{"compound": "reduced-density amorphous InGaZnO4 (ρ = 5.53 g cm⁻³)", "system": "96 O atoms, defect-free quenched configuration #3", "method": "r²SCAN", "remark": "not checked against measurements; a learned potential made the glass", "mean initial-state O 1s binding-energy shift (of the 7 bonded to 2 Ga and 1 Zn, relative to the mean of all) [eV]": -0.05, "mean initial-state O 1s binding-energy shift (of the 3 bonded to 2 Ga and 2 Zn, relative to the mean of all) [eV]": 0.24, "mean initial-state O 1s binding-energy shift (of the 8 bonded to 1 Ga and 2 Zn, relative to the mean of all) [eV]": -0.28, "mean initial-state O 1s binding-energy shift (of the 3 bonded to 1 Ga and 3 Zn, relative to the mean of all) [eV]": 0.49, "mean initial-state O 1s binding-energy shift (of the 6 bonded to 2 In and 1 Ga, relative to the mean of all) [eV]": 0.00, "mean initial-state O 1s binding-energy shift (of the 3 bonded to 2 In, 1 Ga and 1 Zn, relative to the mean of all) [eV]": 0.06}